compound & space group & case & theory & remark & result & expt. \\
\hline
t-zirconia & - & -1.2% (110) biaxial strain & PBE & - & strain perpendicular to the (110) plane 0.488 % & - \\
trigonal CdMgTe$_{2}$ & P3m1 & - & PBE & doubtful & orientationally averaged electronic relative permittivity ε$_{r}$,∞ 6.829; isotropically averaged refractive index n(λ → ∞) 2.613 & - \\
tetragonal CaHfO$_{2}$S & P4/mmm & - & PBEsol & - & atomic volume 16.8 Å3/atom & - \\
monoclinic InGaN$_{2}$ & Cm & ε_[100] = +3%, uniaxial & PBE & doubtful: the gap is so narrow that the bands may be inverted & m$_{h}$* (harmonic average over directions) 0.095 m₀ & - \\
trigonal InBN$_{2}$ & P3m1 & - & PBE & - & conduction-band effective mass 0.16 m₀ & - \\
cubic silver chloride & F$\bar{4}$3m & - & GW (G₀W₀@PBE) & - & computed E$_{gap}$ 2.82 eV & AgCl (Fm-3m): band gap 3.2 eV (298 K) \\
LaMn2Ag3 & P6/mmm & - & r²SCAN & doubtful: it includes the strain energy of another functional's geometry & formation energy -0.05 eV atom⁻¹ & - \\
rhombohedral Pd$_{5}$SiSn & R3m & - & PBEsol & - & density of states within about 0.2 eV of the Fermi energy 0.505 states/eV per atom & - \\
rhombohedral Ge$_{5}$Si$_{3}$ & R3m & uniaxial ε_[0001] = +2.25%, ε$_{⊥}$ = 0 & LDA & - & m$_{h}$* (harmonic average over directions) 0.092 m₀; E(ε) − E(0) 5.590 meV/atom; uniaxial stress (+ tensile, − compressive) 3.604 GPa & - \\
hexagonal Eu$_{2}$Ni$_{9}$Cu$_{3}$P$_{7}$ & P$\bar{6}$ & - & PBE+U & - & net magnetization 0.00 Bohr magnetons per atom & - \\
orthorhombic strontium selenogallate & Cccm & +1.2% (010) biaxial strain & PBEsol & - & m$_{h}$* (harmonic average over directions) 0.657 m₀; E(ε) − E(0) 1.639 meV/atom; mean in-plane stress σ$_{∥}$ (positive = tensile) 0.911 GPa & - \\
rhombohedral Pb$_{5}$S$_{2}$Se$_{3}$ & R$\bar{3}$m & ε_[11$\bar{2}$0] = +1.5%, uniaxial & PET-OMat-S (machine-learned potential) & - & E(ε) − E(0) 0.889 meV/atom; uniaxial stress (+ tensile, − compressive) 0.682 GPa & - \\
monoclinic ThCN & C2/m & +1% (100) biaxial strain & r²SCAN & - & atomic volume 17.2 Å3/atom & - \\
orthorhombic NaLiB$_{2}$H$_{8}$ & Amm2 & - & PBEsol & - & atomic volume 8.6 Å3/atom & - \\
orthorhombic Ti$_{3}$Cu$_{3}$Ga$_{2}$B & Amm2 & - & PET-OMat-S (machine-learned potential) & - & bulk modulus B 119 GPa & - \\
GaSe & P63/mmc & +3% biaxial strain in the (11-20) plane & rev-vdW-DF2 & - & density of states within about 0.2 eV of the Fermi energy 0.317 states/eV per atom; E(ε) − E(0) 16.26 meV/atom; mean in-plane stress σ$_{∥}$ (positive = tensile) 3.563 GPa & - \\